[LAK on r2SCAN geometries] low-density a-InGaZnO4 (ρ = 4.75 g/cm³), O atom (bonded to 2 Ga and 1 Zn at 1.81 to 1.96 Å) (the higher in coupling of 2 such), pristine, quenched model 5 (remark: such values missed their lab check; a learned potential made the glass): oxygen-17 quadrupolar coupling C_Q = 4.59 MHz